Simulation summary

[DFT-HSE06] Cs3ReO4 (I-42m, No. 121): calculated smallest direct gap = 3.240 eV, reciprocal of the direction-averaged inverse hole effective mass = 4.209 m₀
[HSE06+D3] orthorhombic silicon disulfide: calculated smallest direct gap = 4.502 eV
[DFT-HSE06] Ga3Al2As5 (I-4m2, No. 119), +3% [100] uniaxial strain (remark: doubtful: the k-mesh, or the interpolation on it, may be too coarse): calculated smallest direct gap = 1.579 eV [expt.: Al0.40Ga0.60As (alloy, F-43m): band gap = 1.92 eV (film, 296 K, band-edge photoluminescence peak energy, composition by AES)]
[DFT-HSE06] In2Al3AsSb4 (Cm, No. 8): calculated smallest direct gap = 1.206 eV
[HSE06+D3] chlorogermane (Cmc21, No. 36), (001)-plane biaxial strain: +1%: calculated smallest direct gap = 6.298 eV, strain energy per atom = -0.020 meV/atom, average in-plane normal stress (+ tensile, − compressive) = 0.118 GPa
[DD-RSH-CAM] C5H8F4N2O (C2/c, No. 15), external pressure of 0.5 GPa: calculated smallest direct gap = 9.975 eV
[DFT-HSE06] CdInSbTe (R3m, No. 160): calculated smallest direct gap = 0.765 eV
[DFT-HSE06] Cd2Zn4S2TeSe3 (Cm, No. 8): calculated smallest direct gap = 1.766 eV
[Hartree-Fock] Al7Sb5As2 (R3m, No. 160): calculated smallest direct gap = 6.544 eV
[DFT-HSE06] Mg4ZnS5 (R3m, No. 160), -1.5% [11-20] uniaxial strain: calculated smallest direct gap = 3.868 eV, strain energy per atom = 1.072 meV/atom, σ_uniaxial (tensile > 0) = -1.014 GPa
[GW (G₀W₀@r²SCAN)] YAuOS (Cmme, No. 67), (001)-plane biaxial strain: -1%: calculated smallest direct gap = 0.829 eV
[revM11] MgCd2Hg2Se5 (I-4m2, No. 119), (001)-plane biaxial strain: +1.6% (remark: doubtful: the k-mesh, or the interpolation on it, may be too coarse): calculated smallest direct gap = 5.915 eV